When MnRbKF5 in Pmmm, No. 47 is calculated with PBEsol+DMFT, the largest lasting magnetic moment of any d shell in the paramagnetic regime is 3.914 Bohr magnetons and the instantaneous d-shell moment (maximum over sites) is 3.964 Bohr magnetons.